Computed values

With transition-state theory on HSE06-D3(BJ)//r2SCAN+rVV10, we obtain for the ligand transfer F* + AlCl(CH3)2 → Cl* + AlF(CH3)2, which hands Cl to the added Al atom (originally bonded to 5 F) on alpha-AlF₃ (01-12) slab with one surplus AlF₃ formula unit on the surface (1.92 nm² cell) (remark: r2SCAN+rVV10 missed its lab check on barriers; a higher saddle may lie on the way; a more strongly bound state lies off this path; the barrier may be largely the molecule's release from another site; the products lie above the transition state) a log10 of the kinetic constant in s⁻¹ for the adsorbed molecule passing over the barrier at 150 °C of -7.2, a log10 of the kinetic constant in s⁻¹ for the adsorbed molecule passing over the barrier at 250 °C of -3.1 and a log10 of the kinetic constant in s⁻¹ for the adsorbed molecule passing over the barrier at 350 °C of -0.3.

Calculations on the complex formed by fluorine replacing oxygen and nitrogen replacing oxygen in zircon (ZrSiO₄) (charge 0) with r²SCAN yield a Q_Si (Bader, single atom at r = 1.1 Å from the defect centre) of 3.14 e, a Q_Zr (Bader, single atom at r = 2.0 Å from the defect centre) of 2.70 e, a Q_O (Bader, single atom at r = 2.4 Å from the defect centre) of -1.48 e, a Q_O (Bader, single atom at r = 2.5 Å from the defect centre) of -1.49 e, an O Bader charge averaged over 2 atoms located 2.6 Å from the center of the defect of -1.49 e and a Q_O (Bader, single atom at r = 3.1 Å from the defect centre) of -1.50 e.